{"formula": "Ru (ruthenium metal)", "sg": "P63/mmc", "case": "H interstitial at the (10-12) coherent twin boundary", "xc": "RPBE on r2SCAN geometries", "remark": "not checked against measurements", "segregation energy (on the lowest site in the fault, negative if bound) [eV]": -0.099}
{"formula": "clean Ir(111) surface", "case": "surface Ir atom (bonded to 9 Ir, and to N and Hf of the adsorbate; 0.2 Å above the adsorbate-free surface's top heavy atom; one of 2 alike) beside the adsorbed product of the step Hf(NMe2)4 → Hf(NMe2)3* + NMe2*, θ = 0.98 nm⁻²", "xc": "r2SCAN+rVV10", "remark": "the product may have lower forms", "shortest bond length Ir-Ir [Å]": 2.67, "longest bond length Ir-Ir [Å]": 2.87, "bond length Ir-N (to the adsorbate) [Å]": 2.24, "bond length Ir-Hf (to the adsorbate) [Å]": 2.84}
{"formula": "surface reaction SiI2(CH3)2_ads → SiI2CH3_ads + CH3_ads over Mo(110)", "xc": "RPBE//rev-vdW-DF2", "remark": "the path may rise further; it probably has a faster way to split; only an estimate, as no saddle converged; further bonds break past the saddle", "activation barrier from the adsorbed reactant [eV]": 0.08, "energy of the transition state relative to the gas-phase reactant [eV]": -0.13}
{"formula": "amorphous InGaZnO4 with a surface OH concentration of 6.9 per nm²", "case": "reaction O-AlMe2* + H2O → O-AlMe(OH)* + CH4 (co-reactant's ligand exchange; following O-H* + AlMe3 → O-AlMe2* + CH4; the grafted Al is bonded to one O and one OH of the surface), 1.16 nm² slab cell", "xc": "transition-state theory on rev-vdW-DF2//r2SCAN+rVV10", "remark": "r2SCAN+rVV10 missed its lab check on barriers; one patch of a glass that a learned potential made; other bonds change too; the barrier may be largely the molecule's release from another site", "log10 of the rate constant of crossing the barrier in s⁻¹ (from the adsorbed state, 300 °C)": 5.8, "log10 of the rate constant of crossing the barrier in s⁻¹ (from the adsorbed state, 400 °C)": 6.8}
{"formula": "the aqueous reaction Si(OH)(NH2)2(N(SiH3)2) + H2O → Si(OH)2(NH2)2 + SiH3(NHSiH3)", "case": "undissociated molecules at 1 mol/L in pure water, no explicit solvent", "xc": "DLPNO-CCSD(T)/CBS//B3LYP-D4 plus ωB97M-V/SMD solvation", "remark": "checked against only a few measurements", "Gibbs energy of reaction at 25 °C [kJ/mol]": -39.2}
{"formula": "wurtzite AlN alloyed with B at 4.17% of the cation sites", "case": "(0001) film, -2% biaxial strain, one Al46B2N48 SQS", "xc": "r2SCAN", "remark": "not checked against measurements", "static permittivity perpendicular to c (at fixed strain)": 7.65, "static permittivity along c (at fixed strain)": 9.06}
{"formula": "self-diffusion along a grain boundary in fcc Cu (Σ9 symmetric tilt, plane (114), axis [1-10])", "xc": "r2SCAN", "remark": "this method missed its lab check", "migration barrier of the Cu vacancy (along [1-10]) [eV]": 0.28, "migration barrier of the Cu vacancy (along [22-1]) [eV]": 0.60, "migration barrier of the Cu self-interstitial (along [1-10]) [eV]": 0.34, "migration barrier of the Cu self-interstitial (along [22-1]) [eV]": 0.48}
{"formula": "gaseous GeI4", "case": "name: germanium tetraiodide", "xc": "CCSD(T)//ωB97X-D3(BJ)", "remark": "not checked against measurements", "adiabatic ionization energy (the cation is rearranged) [eV]": 9.14, "adiabatic electron affinity [eV]": 2.61}